crystal & symmetry & case & functional & remark & result \\
\hline
tetragonal PbTiO3 & P4mm & Mg_i defect & DD-RSH-CAM & a lower state may be missing; this method missed its lab check on levels & zero-phonon line energy E_ZPL for capture of a hole by the defect with charge +1 2.69 eV; structural relaxation energy after a defect of charge +1 captures a hole 1.12 eV; avg. phonon energy (h⁺ capture at q = +1) 81 meV; S (Huang–Rhys, lower bound) for h⁺ capture at q = +1 13.9; classical barrier for nonradiative hole capture in charge state +1 0.55 eV; peak emission energy E_em for hole capture at charge +1 (if radiative) 1.57 eV \\
Cl-covered Si(001)-2×1 & - & reaction H(g) + Cl* → HCl(g) (abstraction by a radical) at a surface Ge atom next to Si, 2.36 nm² supercell & HSE06-D3(BJ)//r²SCAN+rVV10 & not checked against measurements & adsorption energy before reaction (negative if bound) -0.02 eV; reaction energy from separated reactants to separated products -0.83 eV; reaction energy to the adsorbed product state, referenced to the separated reactants, before desorption -0.99 eV; ΔE_des of the gaseous product 0.16 eV \\
Ge(001)-(2×1) with no spectator adsorbates around the reaction site & - & reaction H* + Cl* → HCl(g) (recombinative desorption) at neighbouring atoms of two dimers in one row (Ge-H and Sn-Cl), 2.56 nm² supercell & RPBE//r²SCAN+rVV10 & r2SCAN+rVV10 missed its lab check on barriers; the saddle may be that of another motion & energy barrier 1.11 eV; E_a,rev (from adsorbed products) 0.07 eV; energetic span of the reaction path, desorption included (largest rise from any state to a later one) 1.11 eV \\
gas-phase reaction cyclo[CH(CH2CH3)CH2CH2CH2CH2CH2] → cyclo[CH(CH2)CH2CH2CH2CH2CH2] + CH3 & - & - & r²SCAN+rVV10//PBE0-D3(BJ) & not checked against measurements & ΔH_298K of reaction 336.8 kJ mol⁻¹ \\
the Al-rich antiphase boundary on (1 0 0) with displacement vector 1/2[1 -1 1] in CsCl-type ScAl & - & - & r²SCAN + Landauer transport & this method missed its lab check on pure metals' clean boundaries; without spin, though a magnetic state lies lower & resistance–area product (RA) 2.20 fΩ m²; mean electron reflection probability 45.5 %; Landauer G/A 0.2066 ×10¹⁵ S/m² \\
gas-phase protolysis CoCp2 + N2H4 → Co(NH2NH)Cp + CpH & - & - & ωB97X-D3(BJ) & - & entropy change from separated reactants to the transition state on the doublet potential energy surface at 298 K and 1 bar -160.2 J/(mol K); ZPE correction to the doublet barrier height measured from the isolated reactants -3.2 kJ mol⁻¹ \\
Ti at the Rh(111)/Ti-terminated TiN(111) coincidence interface & - & preferred site, area per solute 1.00 nm², surface cell ratio 16:13, relative rotation 13.9°, residual TiN strain -0.4% / -0.4% & r²SCAN & an idealized interface, with no sites tried inside the TiN & minimum Ti-Rh distance from the solute 2.65 angstrom; Bader partial charge of the Ti impurity atom 1.54 e; on-site moment of the Ti solute by Hirshfeld population analysis 0.00 Bohr magnetons; V_Voronoi of the Ti solute 13.8 Å³ \\
monolayer GeSe in the SnS structure & - & at +4% strain along the zigzag axis with the other axis held, in a form with no polar shift, on the polar form's lattice & GGA-PBEsol & not checked against measurements & total energy with respect to the polar structure 36.90 meV per 4-atom cell \\
HfO2:Zr (Pca2₁, Zr on 50% of cation sites) & - & σ = 0, Hf16Zr16O64 SQS (one configuration), monodomain, direction 1 = longest axis, direction 3 = +P defined from the fluorite structure & DFT-LDA & not checked against measurements & piezo coefficient d33 -3.0 pm/V; piezo coefficient d31 -1.1 pm/V; piezo coefficient d32 -2.3 pm/V; piezo coefficient d15 -1.8 pm/V; piezo coefficient d24 8.1 pm/V; effective piezoelectric coefficient d33,f of a clamped film along c -4.16 pm/V \\
Ga/1H-MoSe2 free-standing monolayer with a four-Se vacancy cluster made of two adjacent empty columns (one Ga atom) & - & landing site, 77 atoms in the sheet supercell & HSE06+rVV10 on r²SCAN+rVV10 geometries & - & HOMO energy relative to the vacuum level on the atom's side -5.50 eV; lowest unoccupied level relative to vacuum on the atom side -4.59 eV \\
AlN & - & V_N defect, overall spin moment 1 μB when the defect charge is 0, 0 μB when it is -1 & HSE & the spin is unsure; such energies were too low in their lab check & vertical optical ionization energy, electron to the conduction band, initial charge state -1 1.67 eV; vertical PL energy, valence band hole captured by the defect at q = -1 3.93 eV; E_abs for hole photoemission to the valence band from q = 0 (vertical) 5.58 eV \\
monoclinic (P21/c) HfO2 where Al occupies 12.5% of the cation sites and F occupies 6.25% of the anion sites & - & stress-free, Hf28Al4O60F4 SQS supercell, one configuration & r²SCAN+rVV10 & - & lattice parameter β of the monoclinic cell 98.0 °; average volume per cation 33.87 Å³ \\
TMS-capped α-cristobalite SiO2(101) (2.4 OTMS/nm², 2.4 OH/nm²) & - & etch step (*O)Si(CH3)3 + HF(g) → *OH + SiF(CH3)3(g) (HF breaking the last Si-O back bond), 1.63 nm² supercell & transition-state theory on HSE06-D3(BJ)//r²SCAN+rVV10 & r2SCAN+rVV10 missed its lab check on barriers & log10 of the gas-surface reaction rate per open site in s⁻¹ at 1 Torr and 25 °C, gas phase as the initial state -13.7; log10 of the gas-surface reaction rate per open site in s⁻¹ at 1 Torr and 250 °C, gas phase as the initial state -6.9; log10 of the gas-surface reaction rate per open site in s⁻¹ at 1 Torr and 600 °C, gas phase as the initial state -3.2; log10 of the rate constant (s⁻¹) from the adsorbed state at 25 °C -11.4; log10 of the rate constant (s⁻¹) from the adsorbed state at 250 °C -1.1; log10 of the rate constant (s⁻¹) from the adsorbed state at 600 °C 4.4 \\
isolated neutral Mg–Zr atom pair & - & lowest-energy spin-unrestricted solution found & scalar-relativistic LDA & unlike r2SCAN's & N↑ − N↓ at 1 Å separation 0.00; N↑ − N↓ at 1.4 Å separation 0.00; N↑ − N↓ at 1.5 Å separation 0.00; N↑ − N↓ at 1.8 Å separation 0.00 \\
gaseous WCl5(NCMe)⁻ & - & triplet, anion of: (acetonitrile)pentachlorotungsten & ωB97X-D3(BJ) & - & length of the shortest bond between central W and ligand Cl 2.355 angstrom; longest center-to-ligand W–Cl distance 2.365 angstrom; distance between the tungsten and nitrogen atoms 2.145 angstrom; smallest Cl–W–Cl valence angle 90 °; largest Cl–W–Cl bond angle 173 °; smallest angle between W–Cl and W–N bonds at the same W atom 86 ° \\
MoN & Pnma & vacancy-assisted Ti migration, Mo-site substitution plus Mo vacancy, b < c < a cell convention & RPBE on r²SCAN geometries & the same calculation in r2SCAN missed its lab check; the perfect host can distort, which makes this less sure & extrinsic diffusion activation energy (fixed vacancy concentration) 2.60 eV \\
interstitial C at the metastable form of the coincidence interface of IrAl(110) with O-terminated α-quartz SiO2(0001) & - & area per solute 1.27 nm², supercell with 10:6 surface cells, rotation angle 0°, in-plane strains in SiO2 of 1.4% and -0.6% & GGA-PBEsol & not checked against measurements; an idealized interface, with no sites tried inside the SiO2; the partner has distorted; the clean interface may be only metastable & E_seg at the most stable site, relative to a bulk IrAl interstitial site (negative = bound) -4.76 eV \\
isolated neutral Be–Ru atom pair & - & b = 0 trajectory on the lowest electronic state found, as a function of relative translational energy & scalar-relativistic CCSD(T) & not checked against measurements & distance of closest approach r_0 at E = 1 eV 1.479 angstrom; distance of closest approach r_0 at E = 3 eV 1.386 angstrom; distance of closest approach r_0 at E = 10 eV 1.208 angstrom; distance of closest approach r_0 at E = 30 eV 0.988 angstrom; distance of closest approach r_0 at E = 100 eV 0.752 angstrom; distance of closest approach r_0 at E = 300 eV 0.543 angstrom \\
substitutional Ag at a top-layer Al site of the Al/Ir-terminated IrAl(110) surface & - & - & r²SCAN+rVV10 on rescaled rev-vdW-DF2 geometries & the same calculation in rev-vdW-DF2 missed its lab check on pure metals & formation energy of substitutional Ag on the Al site (referenced to the elemental solids) 2.43 eV; segregation energy relative to the equivalent site 4.4 Å below the surface (negative if this site is favored) -1.27 eV \\
cubic In2O3 & - & Y_In defect, C2 site of the In sublattice, no net charge, 1x10^20 defects per cm^3 & HSE06 (partly with r²SCAN force constants) + T-matrix and Boltzmann transport & the same calculation in r2SCAN missed its lab check & lattice thermal conductivity (LTC) at T = 200 K 21.6 W/m·K; lattice thermal conductivity (LTC) at T = 400 K 9.16 W/m·K; lattice thermal conductivity (LTC) at T = 600 K 6.14 W/m·K \\
the reaction Mo(CH2CHCH2)Cp(CO)2* + H* → Mo(CH2CHCH2)(CO)2* + CpH* on Mo(321) & - & - & r²SCAN+rVV10//rev-vdW-DF2 & the same calculation in rev-vdW-DF2 missed its lab check; the barrier may be far too high, as the path may not begin at the reactant's lowest pose; only an estimate, as no saddle converged & activation energy E_a (reference: reactants adsorbed separately) 3.10 eV \\
pristine Ir(111) & - & C atom (in CO; bonded to O, and to Ir of the surface; one of 2 alike) of reacted Cr(CO)6 (split into C4CrO4 (on Ir) and 2 × CO (on Ir)), θ = 0.98 nm⁻² & r²SCAN ΔSCF on r²SCAN+rVV10 geometries & its lab check passed, but had no case like this; other products may be lower & carbon 1s electron binding energy below the Fermi level after calibration against a single experimental peak 286.14 eV \\
Sc-doped layered hexagonal GaN (25% of cation sites, layers held flat) & - & epitaxial constraint: wurtzite-phase (0001), biaxial strain +2%, single quasirandom configuration, Ga36Sc12N48 & r²SCAN+rVV10 & - & average volume per cation 22.73 Å³; c/a ratio 1.419; mean biaxial stress (tension positive) -10.1 GPa \\
gas-phase dissociation Ta(NEt)I3⁻ → Ta(NEt)I2 + I⁻ & - & - & ωB97M-V//ωB97X-D3(BJ) & not checked against measurements & energy change on dissociation at 0 K 2.24 eV \\
interstitial O in a stack of amorphous HfO2 between Pt(111) electrodes & - & 1.7 Å from the electrode's outer plane at interface 1, 9.9×10¹³ per cm² & r²SCAN & one site in one model; the defect moves or rebonds away from this site; includes a wider rearrangement of the stack; not checked against measurements & E_f at the electrode's E_F (O2 molecule reference) -1.52 eV \\
InGaZnO4 & P2/m & nearest-neighbor Hf_In–V_Zn pair, Ga and Zn ordered in rows, charge 0, spin 1/2, on the In site with 6 O at a mean 2.19 Å, about C1 symmetry, nucleus: Ga with 5 O at 1.87 to 2.18 Å, 1.89 Å from the atom with the most spin & HSE & this charge is never the stable one; the isotropic part lacks core polarization & ⁶⁹Ga principal hyperfine coupling constant (smallest in magnitude) -96.2 MHz; middle principal value of A(⁶⁹Ga) by magnitude -97.9 MHz; gallium-69 hyperfine parameter along the principal axis of strongest coupling -100 MHz \\
CpH adsorbed on Sc/Si-terminated ScSi(010) (axes c < a < b) & - & - & rev-vdW-DF2 & this method missed its lab check on binding energies & free energy of adsorption with harmonic vibrational contributions at 200 °C and 10 Pa -0.22 eV; free energy of adsorption with harmonic vibrational contributions at 300 °C and 10 Pa 0.04 eV; free energy of adsorption with harmonic vibrational contributions at 400 °C and 10 Pa 0.29 eV \\
reaction Rh(MeCp)(chd)(g) + 24 H2O(g) → Rh(s) + 12 CO2(g) + 63/2 H2(g) & - & chd: 1,3-cyclohexadiene & rev-vdW-DF2 & this method missed its lab check, putting depositions too far uphill & reaction energy (electronic) 10.72 eV; Gibbs free energy of reaction at 200 °C and 1 bar partial pressure of each gas -4.22 eV; Gibbs free energy of reaction at 300 °C and 1 bar partial pressure of each gas -6.18 eV; Gibbs free energy of reaction at 400 °C and 1 bar partial pressure of each gas -8.23 eV \\
clean NiSi(010) (Pnma setting, b the shortest axis) & - & surface Si atom (bonded to 4 Ni, and to C of the adsorbate; 0.2 Å above the adsorbate-free surface's top heavy atom) beside reacted CF2 (split into CF (on Ni and Si) and F (on Si)), θ = 0.89 nm⁻² & r²SCAN on r²SCAN+rVV10 geometries & the thin slab distorts; the surface is metastable, as it has a lower form; other products may be lower & ground-state partial charge on Si from Bader analysis 1.07 e; Bader charge on Si in the core-hole state, including the charge of the hole 0.24 e \\
Mg-Si co-doped wurtzite AlN with 12.5% Mg and 12.5% Si on the cation sites & - & stress-free, Al36Mg6Si6N48 SQS supercell, one configuration & r²SCAN+rVV10 & this method missed its lab check & ion-clamped dielectric constant perpendicular to c 4.23; ε_∞ parallel to c 4.43 \\
gaseous CHCl=CHCl & - & name: (Z)-1,2-dichloroethylene & B2GP-PLYP-D3(BJ)//ωB97X-D3(BJ) & - & vertical IE 9.70 eV \\
C & Fd-3m & Fe on C's site, net spin 1 μB at charge +1 and 0 μB at charge 0 & DD-r²SCAN & such values missed their lab check & reorganization energy in charge state +1, from the optimized geometry of charge state 0 0.07 eV; S_HR in charge state +1, from the geometry of charge state 0 0.57; energy of the effective phonon mode at charge +1, 1D configuration coordinate for the +1/0 transition 118 meV; reorganization energy in charge state 0, from the optimized geometry of charge state +1 0.07 eV; S_HR in charge state 0, from the geometry of charge state +1 0.58; energy of the effective phonon mode at charge 0, 1D configuration coordinate for the +1/0 transition 122 meV \\